Computed values

At the PBEsol level, CoRu8 (C2/m) shows a density of states within about 0.4 eV of the Fermi level of 1.106 states/eV per atom. According to PBEsol, the (11-20) surface of Nb2WCN2 (P-6m2) (8.8 Å film) has a surface energy of 2.99 J/m². According to HSE06, the (100) face of ScHfTi₂Sb₂ (I4mm) (d_slab = 9.9 Å) (remark: doubtful: it includes the strain energy of another functional's geometry) has a surface energy of 1.72 J/m². At the CHGNet 0.3.0 (machine-learned potential) level, the (101) face of CaNi₄Sn₂ (I4/mcm) (d_slab = 10.9 Å) shows a surface energy of 0.91 J/m². According to HSE06, the (100) face of Nb₂W₈Mo (C2/m) (d_slab = 15.6 Å) has a work function of 3.79 eV. At the PBEsol level, HfMoSi₄ (P4/mmm) shows a density of states within about 0.4 eV of the Fermi level of 0.281 states/eV per atom. At the PBEsol level, the (110) face of Y₄ScAu₅ (P4/mmm) (d_slab = 4.9 Å) shows a surface energy of 1.11 J/m². According to HSE06, a neutral Pd interstitial in Li2PdTeO6 (R3) (40-atom cell) has a calculated widest gap near the Fermi level of 1.834 eV and a calculated gap between filled and empty levels of 0.819 eV. At the MGGAC level, tetragonal VIr shows a density of states within about 0.4 eV of the Fermi level of 1.011 states/eV per atom. According to PBEsol, La₃Ag₄Sn₂Ge₂ (C2/m) has a density of states within about 0.4 eV of the Fermi level of 0.312 states/eV per atom. At the r2SCAN level, the (010) face of TaMoSi (Ima2) (d_slab = 9.0 Å) shows a mean distance to the nearest neighbour of 2.530 Å, a distance between the film's outermost nuclei of 7.474 Å and a shortest distance between two atoms of 2.428 Å. According to r²SCAN+SOC, a neutral Ca vacancy (6-fold site) in Ca₃Pd₂ (P4/mbm) (30-atom host supercell, Ca-rich regime) (remark: doubtful: it includes the strain energy of another functional's geometry) has a formation energy of 2.56 eV. At the PBEsol level, Mn₂FeAl (Fm3̄m) (remark: not the ground state) shows a density of states within about 0.4 eV of the Fermi level of 1.124 states/eV per atom, a spin polarisation near the Fermi level of 27.41 % and a largest spin moment on one atom of 2.446 μB. At the r2SCAN level, the (100) face of CsKPdH₄ (I4̄m2) (d_slab = 6.1 Å) shows an electron affinity of 1.11 eV. According to HSE06, the (112̄0) face of Hf₂CN₄ (P3̄m1) (d_slab = 7.0 Å) has a surface energy of 1.38 J/m². At the r²SCAN-L level, a Pb-on-vanadium substitution in MgV₂O₄ (I4₁/amd) (1/8 substitution) shows a density of states within about 0.4 eV of the Fermi level of 0.433 states/eV per atom, a spin polarisation near the Fermi level of 10.55 %, a net spin moment of the cell of 1.104 μB and a largest spin moment on one atom of 1.695 μB.